## Ta$_2$WMo$_6$ in C2/m, #12, under uniaxial strain of +2% in the [001] direction
DFT (PBEsol) results
density of states within about 0.2 eV of the Fermi level: 0.495 states/eV per atom
energy relative to the unstrained cell: 6.062 meV/atom
uniaxial stress, positive in tension: 6.063 GPa

## SnO$_2$ (stannic oxide) in Fd$\bar{3}$m, #227, under uniaxial strain of -1.2% in the [110] direction
DD-r²SCANH results
computed band gap: 5.09 eV
measured: SnO2 (P42/mnm): band gap = 3.5 eV (n-type electrode)